Within r2SCAN, the Sc-Pt-Al-Sn compound Sc2PtAl4Sn2 [I4/mmm, #139] is found to have an average volume per atom of 19.7 Å³/atom.
Y5Se7 [C2/m] was studied in r2SCAN, where its average volume per atom equals 26.0 Å³/atom.
Mo2Pd2GeSi [Pmc21] was studied in HSEsol, where its average volume per atom equals 14.2 Å³/atom.
Within LDA, La2AlO2 [I4/mmm] is found to have an average volume per atom of 21.6 Å³/atom.